DFT results

## amorphous phase of InGaZnO4 (3 K/ps quench), In atom (bonded to 7 O; 2.92 Å from the defect) at interstitial H (charge -1; as a hydroxyl; nearest metals Zn at 2.5 Å, Ga at 2.7 Å, Ga at 2.8 Å, Zn at 2.8 Å and In at 2.9 Å)
LAK on r2SCAN geometries results
remark: such values missed their lab check, which had only other elements; a learned potential made the glass; metals trap two of the electrons, and in HSE06 such forms are almost never as stable as charge +1
¹¹⁵In quadrupolar coupling constant C_Q: -126 MHz